compound & system & method & remark & result \\
\hline
amorphous indium zinc oxide with an atomic In:Zn ratio of 2:1 & Zn atom (neighbours O at 1.98, 2.04, 2.06, 2.10 and 2.14 Å; nearest metal Zn at 2.85 Å; 2.65 Å from the defect) at interstitial H (charge +1; as a hydroxyl; nearest metals In at 2.6 Å, In at 2.6 Å, Zn at 2.7 Å, Zn at 2.8 Å and Zn at 3.0 Å) & LAK on r2SCAN geometries & such values missed their lab check; a learned potential made the glass; includes a lasting rearrangement of the glass & C_Q (e²qQ/h) of ⁶⁷Zn -12.0 MHz; quadrupolar asymmetry 0.26 \\
formation of the SnCl$_3$(NH$_3$)⁺/Cl⁻ ion pair in electron collisions with free SnCl$_4$(NH$_3$) molecules & - & ωB97M-V//ωB97X-D3(BJ) & not checked against measurements & thermodynamic energy threshold E$_{thr}$ at 0 K 6.83 eV \\
amorphous InGaZnO4 with 6.9 OH per nm² & reaction O-Si(OEt)3* + H2O → O-Si(OH)(OEt)2* + EtOH (co-reactant's ligand exchange; following O-H* + Si(OEt)4 → O-Si(OEt)3* + EtOH; the grafted Si is bonded to one O of the surface), 1.16 nm² cell & RPBE//r2SCAN+rVV10 & r2SCAN+rVV10 missed its lab check on barriers; one patch of a glass that a learned potential made; the barrier may be largely the molecule's release from another site & activation barrier relative to the adsorbed state 1.33 eV; energy of the transition state above the separated reactants 1.13 eV; reverse reaction barrier relative to the adsorbed product state 1.30 eV \\
(1,3-cyclohexadiene)(methylcyclopentadienyl)iridium adsorbed on bare Cu(111) & coverage 0.67 per nm², intact & vdW-DF2 & the same calculation in r2SCAN+rVV10 missed its lab check & adsorption energy E$_{ads}$ (negative = exothermic) -0.56 eV \\